Calculated properties

formula, space group, system, functional, result
Co3Se4, C2/m, "(001) surface, 5.3 Å film", DFT (LDA), total density of states (TDOS) at EF 0.944 states/eV per atom; spin polarization around the Fermi energy -7.19 %; maximum atom-resolved spin moment 0.181 μ_B
NaLiNb2Br12, Pc, "sheet, 1 layer", HSE06@PBE, computed energy band gap 2.87 eV